Computed values

Q: What does PET-OMat-S+D3(BJ) (machine-learned potential) give for RhAsP (P21)?
A: The shear modulus (Hill average) is 84.73 GPa, the Young's modulus (Hill average) is 216.2 GPa, the Poisson's ratio (Hill average) is 0.276, the longitudinal speed of sound in a polycrystal is 6.154 km/s, the transverse speed of sound in a polycrystal is 3.423 km/s and the elastic Debye temperature is 450.6 K.

Q: What does PET-OMat-S (machine-learned potential) give for Zn2PtCa (#160)?
A: The shear modulus (Hill average) is 20.77 GPa, the Young's modulus (Hill average) is 55.75 GPa, the elastic constant C11 is 120.0 GPa, the elastic constant C12 is 79.31 GPa, the elastic constant C13 is 26.98 GPa and the elastic constant C33 is 69.11 GPa.

Task: estimate the PET-OMat-S (machine-learned potential) result for Li2Rb2SeTe (#99).
Answer: shear modulus (Hill average) 12.02 GPa, Young's modulus (Hill average) 29.79 GPa, elastic constant C11 36.94 GPa, elastic constant C12 10.17 GPa, elastic constant C13 12.28 GPa and elastic constant C33 28.70 GPa

Task: estimate the DFT-r2SCAN result for GaSr2SiN (#11).
Answer: shear modulus (Hill average) 37.39 GPa, Young's modulus (Hill average) 91.36 GPa, Poisson's ratio (Hill average) 0.222, longitudinal speed of sound in a polycrystal 5.040 km/s, transverse speed of sound in a polycrystal 3.014 km/s and elastic Debye temperature 348.4 K

Q: What does DFT-HSE06 give for RbAgHgSe2 (I-4m2)?
A: The shear modulus (Hill average) is 9.58 GPa, the Young's modulus (Hill average) is 25.36 GPa, the elastic constant C11 is 56.48 GPa, the elastic constant C12 is 8.98 GPa, the elastic constant C13 is 13.38 GPa and the elastic constant C33 is 34.85 GPa.

Q: What does SevenNet-0 (machine-learned potential) give for CoRhLa6 (#148)?
A: The shear modulus (Hill average) is 5.45 GPa, the Young's modulus (Hill average) is 15.52 GPa, the elastic constant C11 is 40.06 GPa, the elastic constant C12 is 30.83 GPa, the elastic constant C13 is 28.65 GPa and the elastic constant C33 is 50.79 GPa.

Q: What does PET-MAD-S 1.6 (machine-learned potential) give for Cu4Zn2Sn2SeS3Te4 (Cm)?
A: The shear modulus (Hill average) is 24.01 GPa, the Young's modulus (Hill average) is 63.29 GPa, the highest zone-centre vibration of the computed cell is 283.7 cm⁻¹, the energy of mixing from Cu2ZnSnSe2Te2 and Cu2ZnSnS2Te2 in the Fmm2 structure is 0.323 meV/atom, the Poisson's ratio (Hill average) is 0.318 and the longitudinal speed of sound in a polycrystal is 4.029 km/s.

Q: What does MEAM (force field) give for Al5Pd6 (#71)?
A: The shear modulus (Hill average) is 37.18 GPa, the Young's modulus (Hill average) is 102.7 GPa, the Poisson's ratio (Hill average) is 0.381, the longitudinal speed of sound in a polycrystal is 4.819 km/s, the transverse speed of sound in a polycrystal is 2.110 km/s and the elastic Debye temperature is 294.4 K.